## (110) trinickel boride surface in I-4, 11.8 Å thick
SevenNet-0 (machine-learned potential) results
surface energy: 1.64 J/m2

## (010) ordered W0.5Mo0.5GeSi surface in Amm2, 4.6 Å thick
DFT (LDA) results
remark: doubtful: it includes the strain energy of another functional's geometry
surface energy: 2.18 J/m2

## (101) Au2Zn2In surface in I4/mmm, 10.7 Å thick
DFT-PBEsol results
surface energy: 0.93 J/m2

## (110) Ca2Ge3O8 surface in C2/m, 5.1 Å thick
DFT-HSE06 results
surface energy: 0.80 J/m2